Computed values

At the r²SCAN+U level, MnFeSiO4 in Pnma shows a D_calc of 4.23 g cm⁻³ and a decomposition energy (negative if stable) of -5 meV per atom. Experimentally, it has a density of 4.249 g/cm³ (olivine, 298 K, X-ray diffraction).
According to r²SCAN+U, Fe1 O4 U1 in Pca2_1 has a D_calc of 7.77 g cm⁻³ and a decomposition energy (negative if stable) of 67 meV per atom.
According to r²SCAN, Ga3 Sc2 in Fdd2 has a D_calc of 5.43 g cm⁻³, a decomposition energy (negative if stable) of 19 meV per atom, an E_coh per atom of 3.96 eV atom⁻¹ and a total DOS at the Fermi energy of 0.65 per eV per atom.
According to r²SCAN, B2 Ca1 O6 Ti1 in R-3 has a D_calc of 3.27 g cm⁻³, a decomposition energy (negative if stable) of 4 meV per atom and an E_coh per atom of 6.64 eV atom⁻¹.
At the r²SCAN level, Ag2HgSnTe4 in I-42m shows a D_calc of 6.38 g cm⁻³, a decomposition energy (negative if stable) of -9 meV per atom and an E_coh per atom of 2.50 eV atom⁻¹.
According to r²SCAN+rVV10, Ge4 Se1 Te3 in P2/c has a D_calc of 6.04 g cm⁻³, a decomposition energy (negative if stable) of 60 meV per atom and an E_coh per atom of 3.36 eV atom⁻¹.
At the r²SCAN level, Au1 Ga12 Y4 in Im-3m shows a D_calc of 7.19 g cm⁻³, a decomposition energy (negative if stable) of 10 meV per atom, an E_coh per atom of 3.76 eV atom⁻¹ and a total DOS at the Fermi energy of 0.30 per eV per atom.
According to r²SCAN, Mn2Ir in Cmcm has a D_calc of 12.10 g cm⁻³, a decomposition energy (negative if stable) of -9 meV per atom, an E_coh per atom of 4.94 eV atom⁻¹ and a total DOS at the Fermi energy of 0.45 per eV per atom.
According to r²SCAN, B2 Co2 N3 Nd3 in I4/mmm has a D_calc of 7.75 g cm⁻³, a decomposition energy (negative if stable) of -6 meV per atom and a total DOS at the Fermi energy of 0.23 per eV per atom.
At the r²SCAN level, Ge2 Ru1 Sc2 in P4/mbm shows a D_calc of 6.48 g cm⁻³, a decomposition energy (negative if stable) of 20 meV per atom, an E_coh per atom of 5.26 eV atom⁻¹ and a total DOS at the Fermi energy of 0.42 per eV per atom.
At the r²SCAN+rVV10 level, Au2 O10 Se3 in Cmc2_1 shows a D_calc of 6.03 g cm⁻³, a decomposition energy (negative if stable) of 8 meV per atom and an E_coh per atom of 3.48 eV atom⁻¹.
At the r²SCAN+rVV10 level, N4 Sn1 Sr4 in P-1 shows a D_calc of 5.07 g cm⁻³, a decomposition energy (negative if stable) of 23 meV per atom and an E_coh per atom of 4.14 eV atom⁻¹.
According to r²SCAN, LuGe2 in Cmcm has a D_calc of 8.83 g cm⁻³, a decomposition energy (negative if stable) of 8 meV per atom, an E_coh per atom of 4.60 eV atom⁻¹ and a total DOS at the Fermi energy of 0.38 per eV per atom.
According to r²SCAN, Bi2 Sr1 Zn1 in I4/mmm has a D_calc of 7.90 g cm⁻³, a decomposition energy (negative if stable) of 13 meV per atom, an E_coh per atom of 2.49 eV atom⁻¹ and a total DOS at the Fermi energy of 0.16 per eV per atom.
According to r²SCAN+U, Al1 Cr1 O4 Zn1 in P4_122 has a D_calc of 5.01 g cm⁻³ and a decomposition energy (negative if stable) of -1 meV per atom.
According to r²SCAN, Ag2 Be1 Ge1 S4 in I-4 has a D_calc of 4.46 g cm⁻³, a decomposition energy (negative if stable) of -6 meV per atom and an E_coh per atom of 3.67 eV atom⁻¹.